First-principles data

r2SCAN meta-GGA gives a dilute Ag solute in Zr2TaC2 in C2/c a silver heat of solution of 3.77 eV, an E_sol(Ag) at the solubility limit of 3.78 eV and a ΔV per Ag atom of 0.9 Å³.
r2SCAN meta-GGA predicts that a single silver impurity atom in CoNi3Si4 in Pm has a silver heat of solution of 1.67 eV, an E_sol(Ag) at the solubility limit of 1.67 eV and a ΔV per Ag atom of 8.7 Å³.